Crystal  Symmetry  System  Method  Result
cubic GaCuRhTi  #216  +2.4% biaxial strain in the (111) plane  PET-OMat-S (machine-learned potential)  mean atomic volume 15 Å3/atom
MnOsAl  P4/nmm  -2% uniaxial strain along [100]  PET-OMat-S (machine-learned potential)  strain energy Es 4.829 meV atom⁻¹; uniaxial stress (tension positive) -6.205 GPa